Task: estimate the r²SCAN result for beta-iron tetraphosphide.
Answer: mean Bader atomic volume of iron 10.1 Å3 and mean Bader atomic volume of phosphorus 15.6 Å3

Task: estimate the r2SCAN+rVV10 result for tetragonal strontium lanthanum bismuth nitride Sr2La4Bi3N2 [I4/mmm, no. 139].
Answer: imaginary part of the interband dielectric function at 0.5 eV 5.1, imaginary part of the interband dielectric function at 0.75 eV 0.90, imaginary part of the interband dielectric function at 1 eV 0.80, imaginary part of the interband dielectric function at 1.25 eV 5.2, imaginary part of the interband dielectric function at 1.5 eV 5.9 and imaginary part of the interband dielectric function at 2 eV 6.1

Task: estimate the r2SCAN+rVV10 shifted to the HSE06 gap result for trigonal thallium actinium iodide TlAcI [P-3m1, no. 164].
Answer: refractive index perpendicular to the c axis at 589 nm 3.18 and refractive index n in the crystallographic c direction at λ = 589 nm 3.79

Task: estimate the r2SCAN+rVV10 result for monoclinic C10H12F6O6 [P2_1, no. 4].
Answer: formation energy from the elements -0.85 eV per atom

Q: What does r²SCAN give for orthorhombic strontium zinc oxide Sr2ZnO3 [Pnma, no. 62]?
A: The mean Bader effective charge QB of Sr is 1.56 e, the mean Bader effective charge QB of Zn is 1.15 e and the mean Bader effective charge QB of O is -1.42 e.

Q: What does r²SCAN give for trigonal Pt-Cu-Ag compound Pt3Cu2Ag [P-3m1, no. 164]?
A: The volume-normalised absorption cross-section of a small spherical particle in water over 400–700 nm is 19 μm²/μm³ and the volume-normalised absorption cross-section of a small spherical particle in water over 700–1350 nm is 3.6 μm²/μm³.

Task: estimate the r2SCAN+rVV10 result for monoclinic lithium silver gallium bromide LiAgGaBr5 [C2/c, no. 15].
Answer: effective mass of holes in a direction inclined at 5° to [101] 1.3 m_e, hole mass along the b-axis 7.8 m_e and effective mass of holes in a direction inclined at 3° to [10−1] 16 m_e

Q: What does r²SCAN give for monoclinic RbCm(SO4)2 [P2/c, no. 13]?
A: The E(VB) − E(VB−1) in the spin channel of the valence-band maximum is 0.00 eV.

Q: What does r²SCAN give for orthorhombic yttrium iridium selenide Y7Ir2Se2 [Imm2, no. 44]?
A: The yttrium 4d occupation number per atom is 2.0, the occupied Y 4d band center relative to the Fermi level is -2.09 eV, the iridium 5d occupation number per atom is 8.1, the occupied Ir 5d band center relative to the Fermi level is -2.71 eV, the selenium 4p occupation number per atom is 4.7 and the occupied Se 4p band center relative to the Fermi level is -4.55 eV.

Task: estimate the r²SCAN result for HfPd12In3 [P4/mmm].
Answer: perceptual lightness L* 85, CIE a* -3, CIELAB b* 7 and CIE 1976 a,b chroma 8

Q: What does r2SCAN+rVV10 give for monoclinic Co1 Sb2 Se4 [C2/m, no. 12]?
A: The E_hull is 59 meV atom⁻¹, the cohesive energy of the solid is 3.31 eV per atom, the ρ is 5.85 g/cm3 and the ΔEf with SOC is -0.248 eV per atom.

Task: estimate the r²SCAN result for tetragonal Ti-Nb-Ni compound Ti2NbNi2 [P4/mbm, no. 127].
Answer: intensity reflection coefficient at 450 nm 56 %, intensity reflection coefficient at 550 nm 56 %, intensity reflection coefficient at 633 nm 59 % and intensity reflection coefficient at 650 nm 58 %

Task: estimate the r²SCAN result for orthorhombic Nb-Ir-Ga compound Nb12IrGa3 [Pmmm, no. 47].
Answer: intensity reflection coefficient at 450 nm 58 %, intensity reflection coefficient at 550 nm 63 %, intensity reflection coefficient at 633 nm 65 % and intensity reflection coefficient at 650 nm 64 %

Task: estimate the r²SCAN result for cubic potassium lithium neptunium oxide K4LiNp3O12 [Im-3m, no. 229].
Answer: 11 component of the elastic stiffness tensor in Voigt notation 161 GPa, 12 component of the elastic stiffness tensor in Voigt notation 39.8 GPa and 44 component of the elastic stiffness tensor in Voigt notation 35.9 GPa

Q: What does r2SCAN+rVV10 give for rhombohedral strontium dithionate (SrS2O6) [R3, no. 146]?
A: The ab-plane hole mass is 11 m_e and the mh* (∥ c) is 1.0 m_e.

Q: What does r²SCAN give for monoclinic scandium iridium silicide Sc2IrSi [P2_1/m, no. 11]?
A: The real part ε1 of the complex permittivity for 633 nm light is 2.7 and the ε″(633 nm) is 19.

Task: estimate the HSE06 result for trigonal Fe1 O6 Te1 Y1 [P-31c, no. 163].
Answer: theoretical band gap 3.87 eV

Task: estimate the r2SCAN+U shifted to the HSE06 gap result for monoclinic lithium manganese rhodium oxide Li3MnRhO6 [C2, no. 5].
Answer: theoretical E_onset − Eg 0.01 eV, direct optical absorption onset E_onset at 10 μm⁻¹ 1.53 eV, optical absorption coefficient for vertical transitions at a wavelength of 589 nm 7.2 per μm and ideal PCE at 0.5 μm absorber thickness (direct transitions only) 30.1 %

Task: estimate the r²SCAN result for orthorhombic La-Pt-Zn compound LaPtZn4 [Pmma, no. 51].
Answer: imaginary part of the interband dielectric function at 0.5 eV 83, imaginary part of the interband dielectric function at 0.75 eV 53, imaginary part of the interband dielectric function at 1 eV 35, imaginary part of the interband dielectric function at 1.25 eV 23, imaginary part of the interband dielectric function at 1.5 eV 20 and imaginary part of the interband dielectric function at 2 eV 18

Task: estimate the r2SCAN+rVV10 result for K3TaTeSe3 [R3m].
Answer: potassium 3p occupation number per atom 6.0, K 3p-band center vs. VBM (occupied states) -13.29 eV, tantalum 5d occupation number per atom 3.7, tellurium 5s occupation number per atom 1.8, Te 5s-band center vs. VBM (occupied states) -9.67 eV and tellurium 5p occupation number per atom 4.9

Q: What does r²SCAN give for hexagonal ordered Ba0.5Ca0.5Au2 [P6/mmm, no. 191]?
A: The theoretical band gap is 0.00 eV.

Q: What does r2SCAN+rVV10 give for monoclinic I6 Pb5 S2 [C2/m, no. 12]?
A: The band gap pressure coefficient is -41.7 meV/GPa, the theoretical band gap volume deformation potential is 0.90 eV, the theoretical direct band gap deformation potential ∂Eg,dir/∂ln V is 0.90 eV and the bulk modulus B is 21.5 GPa.

Q: What does r²SCAN give for Ca5Sn4 [C2/m]?
A: The perceptual lightness L* is 76, the CIE a* is -1, the CIELAB b* is -1 and the CIE 1976 a,b chroma is 2.

Q: What does r²SCAN give for orthorhombic Cu-In compound Cu4In [Imma, no. 74]?
A: The principal component of the electric field gradient at the indium site is 5.82 ×10²¹ V/m², the indium electric field gradient (EFG) asymmetry parameter is 0.81, the In quadrupolar coupling constant CQ (absolute value) is 109 MHz and the highest NQR transition frequency for In is 17.1 MHz.

Q: What does r2SCAN+rVV10 shifted to the HSE06 gap give for rhombohedral rubidium manganese zirconium sulfide Rb2MnZr3S8 [R3m, no. 160]?
A: The theoretical E_onset − Eg is 0.25 eV, the direct optical absorption onset E_onset at 10 μm⁻¹ is 2.49 eV, the optical absorption coefficient for vertical transitions at a wavelength of 589 nm is 1.5 per μm and the ideal PCE at 0.5 μm absorber thickness (direct transitions only) is 21.1 %.

Q: What does HSE06 give for FeW(PO4)2 [P21/m]?
A: The theoretical band gap is 1.65 eV.

Q: What does r²SCAN give for monoclinic La-Pt-In compound La4Pt2In5 [P2/m, no. 10]?
A: The theoretical band gap is 0.00 eV.

Q: What does r2SCAN + SOC give for orthorhombic Ti-V-Mn compound TiVMn [Imma, no. 74]?
A: The spin part of the magnetisation is 0.07 T.

Q: What does r2SCAN+U shifted to the HSE06 gap give for CdNiF5 [C2/c]?
A: The refractive index n in the crystallographic c direction at λ = 589 nm is 1.59, the refractive index n along [010] at λ = 589 nm is 1.72 and the refractive index at 589 nm normal to the bc plane is 1.88.

Task: estimate the r²SCAN result for Ba2CuGe3 [Fmmm].
Answer: intensity reflection coefficient at 450 nm 39 %, intensity reflection coefficient at 550 nm 43 %, intensity reflection coefficient at 633 nm 43 % and intensity reflection coefficient at 650 nm 42 %

Task: estimate the r2SCAN+U result for triclinic As1 Bi1 Fe1 O5 [P-1, no. 2].
Answer: closest As–O contact distance 1.68 Å, closest Fe–O contact distance 2.03 Å and closest Bi–O contact distance 2.11 Å

Q: What does r2SCAN + SOC give for orthorhombic Al1 Ba1 N5 O3 Si4 [Cmc2_1, no. 36]?
A: The valence-band spin splitting is 1 meV and the conduction band spin-splitting energy is 0.00 meV.